Computed values

Within r2SCAN with HSE06 band edges, a Co_Y center in yttrium aluminum garnet (Y3Al5O12) (μi = μi(pure element) for every species) (remark: not checked against measurements) is found to have a formation energy ΔEf with the Fermi level at the center of the bandgap of 7.89 eV and a thermodynamically stable charge state at EF = E_VBM + Eg/2 of -1 e.

Within PBEsol (partly with r2SCAN force constants) + T-matrix, a Mo_Si center in 4H-SiC (space group P63mc, #186) (4H, Si(k) site, q = +2) (remark: not checked against measurements; the defect's scattering is probably a little low; a charged defect's resonance can depend on the cell's size; from a small supercell, whose images affect the defect strongly) is found to have a f_res,min from the phonon scattering phase shifts, sharp or broad resonance of 4.5 THz.

the vapor-phase ligand-exchange reaction of Mo(N(CH3)2)4 with SiH2I2 to Mo(N(CH3)2)3I + SiH2IN(CH3)2 was studied in ωB97X-D3(BJ), where its distance between the Mo and N atoms of the reacting bond in the first reactant equals 1.93 Å, its Mo–N Mayer bond order in the first reactant (reacting bond) equals 0.96, its Hirshfeld partial charge on the Mo atom of the first reactant equals 0.64 e, its length of the reacting Si–I bond in the second reactant equals 2.41 Å, its Mayer bond order (MBO) of the reactive Si–I bond in the second reactant equals 1.18 and its silicon partial charge in reactant 2 (Hirshfeld scheme) equals 0.24 e.

Within DFT-r2SCAN, BaTiO3 (space group P4mm, #99) (tetragonal perovskite cell, [111] tension, otherwise stress-free) (remark: in r2SCAN the structure is unstable, or nearly so, even before it's strained; the structure may change to another form before the highest stress) is found to have an ε_trans (⊥ load, ⊥ [1-10]) at ε_axial = +8.4% of -2.8 %, an ε_trans (⊥ load, ⊥ [1-10]) at ε_axial = +8.8% of -3.1 %, an ε_trans (⊥ load, ⊥ [1-10]) at ε_axial = +10% of -3.5 %, an ε_trans (⊥ load, ⊥ [1-10]) at ε_axial = +11.2% of -3.8 %, an ε_trans (⊥ load, ⊥ [1-10]) at ε_axial = +11.9% of -4.0 % and an ε_trans (⊥ load, ⊥ [1-10]) at ε_axial = +12.5% of -4.2 %.

Within r2SCAN+rVV10, the etch step F(g) → F (on its neighbour Si), with the surface's Si-Si parted (the first reaction of F• near the C-Si back bond of (*Si)CF3; once the site has reacted with 2 F2; C in place of the reacting Si atom) on Si(100)-(2×1):F with one F on each dimer atom (lateral cell area of 1.18 nm²) is found to have a length of the Si–F bond formed in the reaction, in the product geometry of 1.63 Å.

Within r2SCAN with a full core hole, an O atom (neighbours Ga at 1.86 Å (which has 4 O), Ga at 1.89 Å (5 O), In at 2.10 Å (5 O); 2.72 Å from the defect) at an O vacancy (charge 0; the missing O was bonded to 2 Ga; nearest metals Ga at 1.6 Å, Ga at 1.7 Å, Ga at 2.6 Å, In at 3.3 Å and In at 3.5 Å) in amorphous In-Ga oxide (In:Ga = 1:2) (remark: such values missed their lab check; a learned potential made the glass) is found to have a change in oxygen K-edge X-ray absorption onset energy from that of the same atom without the defect of -0.03 eV and a centre-of-gravity shift of the O K-edge absorption spectrum with respect to the same atom in the defect-free cell of 0.25 eV.

An O atom (bonded to 1 In, 2 Ga and 1 Zn; 3.54 Å from the defect) at interstitial H (charge +1; as a hydroxyl; nearest metals Ga at 2.4 Å, Ga at 2.5 Å, Ga at 2.5 Å, Zn at 2.6 Å and In at 3.1 Å) in amorphous indium gallium zinc oxide with an atomic ratio of In:Ga:Zn = 1:3:2 was studied in LAK on r2SCAN geometries (remark: such values missed their lab check; a learned potential made the glass), where its electric quadrupole coupling constant C_Q of the O-17 nucleus equals 1.49 MHz.

An ordered monolayer of the thiol C7H8S (R-SH → RS* + ½ H2, R = benzyl) on bare Ir(111) substrate (packing density 3.93 molecules/nm², 2 per supercell) was studied in r2SCAN+rVV10 on rev-vdW-DF2 geometries (remark: not checked against measurements), where its work function of the surface without the monolayer equals 5.65 eV.

Within RPBE on r2SCAN geometries, a vanadium-for-osmium substitution in OsAl (space group Pm-3m, #221) (remark: not checked against measurements) is found to have a heat of solution of vanadium (references: bulk V and bulk Os) of 0.34 eV.

Within harmonic transition-state theory on r2SCAN+rVV10//rev-vdW-DF2, the reaction MoCp2Cl2* → Mo(cyclo[CCHCHCHCH])CpCl2* + H* on Mo(110) precovered with 5.7 CH3 per nm² (simulation cell of 1.75 nm² in the surface plane) (remark: the same calculation in rev-vdW-DF2 missed its lab check on clean surfaces' barriers; an adsorbed state may be short-lived; may be too fast, as any rise to the separated fragments isn't counted) is found to have a log10(k1/s⁻¹), forward step, T = 200 °C of 11.2, a log10(k1/s⁻¹), forward step, T = 300 °C of 11.6 and a log10(k1/s⁻¹), forward step, T = 400 °C of 11.9.

Within r2SCAN + T-matrix and Boltzmann transport, an Ag_Ga center in ZnInGaO4 (space group R3m, #160) (ordered host, 1×10²⁰ defects per cm³ in charge state 0) (remark: this method missed its lab check; the real, disordered material conducts heat much less well) is found to have an average defect scattering rate of 0.5 THz phonons from the force-constant difference alone of 0.023 ns⁻¹, an average defect scattering rate of 1 THz phonons from the force-constant difference alone of 0.34 ns⁻¹, an average defect scattering rate of 1.5 THz phonons from the force-constant difference alone of 2.0 ns⁻¹, an average defect scattering rate of 2 THz phonons from the force-constant difference alone of 14 ns⁻¹, an average defect scattering rate of 3 THz phonons from the force-constant difference alone of 60 ns⁻¹ and an average defect scattering rate of 4 THz phonons from the force-constant difference alone of 51 ns⁻¹.

Within optB86b-vdW on r2SCAN geometries, Ir migration by the interstitial mechanism in TaN (space group P-6m2) (remark: not checked against measurements) is found to have a migration barrier within the (001) plane of 2.12 eV, an upper limit on the migration energy for diffusion in all three dimensions of 3.74 eV and a highest saddle-point energy along the Ir diffusion path relative to bulk Ir of 14.30 eV.

Within r2SCAN+rVV10, the band of the bend of OH bonded to Si (mixed with the Si-O stretch of OH bonded to Si; the lower in wavenumber of 2 such; 2 modes per cell) at the reacting site after the step O-H* + SiMe3Cl → O-SiMe3* + HCl on amorphous SiO2 slab bearing 4.1 OH per square nanometer of surface (lateral cell size 1.5 nm²) (remark: one small patch, and a learned potential made the glass; the product may have lower forms) is found to have a contribution of the assigned motion to the band of 41 %.

Within DFT-PBEsol, wurtzite AlN doped with 33.3% Y on the cation sites ((0001)-oriented film at -3% epitaxial strain, biaxial, one Al32Y16N48 special quasirandom structure, uniform switching through the hexagonal layered (h-BN-type) phase) (remark: the same calculation in r2SCAN+rVV10 missed its lab check; real films switch at far lower fields) is found to have an intrinsic switching field from the maximum slope of the energy path, forward of 45.0 MV/cm and an Ec (intrinsic, max. path slope, backward) of 45.4 MV/cm.

solid Er2(OtBu)2(C5H5)4 (molecular crystal, space group P21/c, Z = 2 in the primitive cell) was studied in r2SCAN+rVV10//rev-vdW-DF2 (remark: the same calculation in rev-vdW-DF2 missed its lab check on differences between like compounds; melting and decomposition are ignored; a very soft mode may overstate the entropy and pressure), where its log10 of the vapor pressure in Pa at 25 °C equals -13.1, its log10 of the vapor pressure in Pa at 225 °C equals -0.3, its log10 of the vapor pressure in Pa at 275 °C equals 1.4, its log10 of the vapor pressure in Pa at 325 °C equals 2.8 and its T_sub at a vapor pressure of 1 Torr equals 572 K.

Within rev-vdW-DF2, an ordered monolayer of the phosphonic acid C11H26NO3P (R-PO(OH)2 → RPO3H* + H*, R = 11-aminoundecyl, H* on a surface anion) on bare rutile SnO2(110) (3.11 molecules per nm², 2 per cell) (remark: this kind of calculation missed its lab check; sensitive to the slab's thickness; a proton has passed between the heads, so the equation gives their average form) is found to have a SAM thickness (uncoated surface's top atom to molecules' top atom, H atoms excluded) of 10.0 Å.